Crystal	Symmetry	System	Method	Remark	Defect formation energy [eV]
Ca3 In8 Mg3	C2/m	neutral Mg antisite on the Ca site (Mg_Ca) (17-fold site), 28-site supercell, all Δμ = 0 relative to the elemental phases	r²SCAN	-	1.8
Ge3 Ir4 La2 Zn1	P-4m2	neutral missing La atom (V_La), 30-site supercell, all Δμ = 0 relative to the elemental phases	PET-OMAD-S (machine-learned potential)	-	4.3
Ba1 Cu5 P2 Pd1	P4/mmm	neutral P antisite on the Pd site (P_Pd), 36-site supercell, all Δμ = 0 relative to the elemental phases	HSE	doubtful: it includes the strain energy of another functional's geometry	0.0
ordered In0.5Al0.5Sb	P-4m2	neutral Sb antisite on the Al site (Sb_Al), 32-site supercell, all Δμ = 0 relative to the elemental phases	GGA-PBEsol	-	1.6
Au4 Sr1 Zn6	P-6m2	neutral Zn antisite on the Au site (Zn_Au) (8-fold site), 33-site supercell, all Δμ = 0 relative to the elemental phases	SevenNet-l3i5 (machine-learned potential)	-	0.5
Cs1 In3	F222	neutral missing In atom (V_In) (6-fold site), In-rich case, periodic cell with 24 atoms	r2SCAN+SOC	doubtful: it includes the strain energy of another functional's geometry	1.4
Nb3Ru5B2	P4/mbm	neutral Ru vacancy (4-fold site), 40-atom cell, from the pure elements	r²SCAN	-	2.8
Ag2 Se1 Sr1 Te1	P3m1	neutral Se antisite on the Ag site (Se_Ag) (next to 3 Ag, 3 Se and 1 Te), 30-site supercell, all Δμ = 0 relative to the elemental phases	r²SCAN	-	1.3
C1 Ge4 Si1	I-4m2	neutral Si antisite on the Ge site (Si_Ge) (next to 2 Ge and 2 Si), 30-site supercell, all Δμ = 0 relative to the elemental phases	PET-OMAD-S (machine-learned potential)	-	-0.1
Cl6 Ge1 Rb1 V1	P312	neutral He in an interstitial position (He_i), 27-site supercell, all Δμ = 0 relative to the elemental phases	GGA-PBEsol	-	0.1
Ag7 Cu2	C2/m	neutral Cu antisite on the Ag site (Cu_Ag) (site 2 of 4), Cu-rich case, periodic cell with 36 atoms	r²SCAN	-	0.5
ordered Hf0.5Zr0.5Pd2In	P-6m2	neutral missing Zr atom (V_Zr), 32-site supercell, all Δμ = 0 relative to the elemental phases	r²SCAN	-	3.2
BaGa	P63/mmc	neutral Ga interstitial, 24-atom cell, Ba-rich	r²SCAN	doubtful	0.9
As4 Ca1 Pd6	P-6m2	neutral missing As atom (V_As) (6-fold site), 33-site supercell, all Δμ = 0 relative to the elemental phases	r2SCAN+D3(BJ)	doubtful: it includes the strain energy of another functional's geometry	1.6
Hf3 Mn1 N1	Cmcm	neutral missing N atom (V_N), 30-site supercell, all Δμ = 0 relative to the elemental phases	HSE	doubtful: it includes the strain energy of another functional's geometry	3.6
Cu5 Ga2 Mg1	P4/mmm	neutral O in an interstitial position (O_i), 32-site supercell, all Δμ = 0 relative to the elemental phases	MACE-MPA-0 (machine-learned potential)	-	-2.1
Hf3Ti2S2Se8	P3m1	neutral Hf vacancy (site 3 of 3), 45-atom cell, from the pure elements	r²SCAN	doubtful: it includes the strain energy of another functional's geometry	7.9
Al1 Sc2 Zn3	P63/mmc	neutral missing Zn atom (V_Zn), 36-site supercell, all Δμ = 0 relative to the elemental phases	r2SCAN+D3(BJ)	-	1.9
Cd3 S2 Te1	P63mc	neutral Cd antisite on the Te site (Cd_Te), 48-site supercell, all Δμ = 0 relative to the elemental phases	WC	doubtful: it includes the strain energy of another functional's geometry	2.6
W2S2SeTe	P3m1	neutral S vacancy (site 1 of 4), 36-atom cell, from the pure elements	HSE	doubtful: it includes the strain energy of another functional's geometry	3.7
Nb6VPt	I4/mmm	neutral Nb-on-Pt antisite, 32-atom cell, from the pure elements	r²SCAN	-	1.2
Zn3Ga2Se6	R3	neutral Zn vacancy, 44-atom cell, from the pure elements	MACE-MPA-0 (machine-learned potential)	-	2.5
Al4 Sr1 Y1	F-43m	neutral missing Sr atom (V_Sr), 24-site supercell, all Δμ = 0 relative to the elemental phases	MS1	doubtful: it includes the strain energy of another functional's geometry	1.3
Y8GaP3Se4	R-3m	neutral Se-on-P antisite, 32-atom cell, from the pure elements	r2SCAN+SOC	doubtful: it includes the strain energy of another functional's geometry	-0.3
LaNiSiN	P4/nmm	neutral La vacancy, 32-atom cell, from the pure elements	LDA	doubtful: it includes the strain energy of another functional's geometry	5.2
ordered Cd0.25Zn0.75Se0.5Te0.5	Pmm2	neutral missing Zn atom (V_Zn) (next to 4 Se), 32-site supercell, all Δμ = 0 relative to the elemental phases	SevenNet-0 (machine-learned potential)	-	2.1
Rb2KCoH6	Fm-3m	neutral H vacancy, 40-atom cell, from the pure elements	r2SCAN+rVV10	-	1.2
Ga3 Pd1 Sr2	P-6m2	neutral H in an interstitial position (H_i), 24-site supercell, all Δμ = 0 relative to the elemental phases	LDA	doubtful: it includes the strain energy of another functional's geometry	-0.6
Ga2 In1 P3	C2	neutral In interstitial (In_i), 36-site supercell, all Δμ = 0 relative to the elemental phases	GGA-PBEsol	-	3.6
HfVS2Se2	-	neutral Se vacancy in a sheet, 36-atom cell, from the pure elements	SevenNet-l3i5 (machine-learned potential)	-	0.5
Au1 Cu1	Pmma	neutral missing Cu atom (V_Cu), Cu-rich case, periodic cell with 32 atoms	PET-MAD-S 1.6 (machine-learned potential)	doubtful: it relaxed to a cell whose proportions differ from the given one's by over 8%	0.6
ordered Ta0.4Nb0.6Ru	P2/m	neutral Ta antisite on the Ru site (Ta_Ru) (next to 4 Nb, 6 Ru and 4 Ta), 30-site supercell, all Δμ = 0 relative to the elemental phases	HSE	doubtful: it includes the strain energy of another functional's geometry	2.1